Computed values

interstitial H near the interface of amorphous Al2O3 on SnO(001), 4.9 Å into the amorphous Al2O3 from interface 2, bonded to 1 O at charge +1, bonded to 2 Al at charge -1 / HISS (remark: one site in one model; shallow levels aren't counted) / stable charge across the gap of SnO: 1 e